crystal	case	method	remark	log10 of the reaction probability per collision from the gas (300 °C, if the layer doesn't block it)
decomposition of CH₃CH₂I* to C₂H₅* + I* on the (0001) surface of ruthenium precovered with ethylbenzene at 1.3 molecules per square nanometer	1.59 nm² cell, PhEt: ethylbenzene	harmonic transition-state theory on RPBE//rev-vdW-DF2	any barrier to entering the layer is left out	-5.9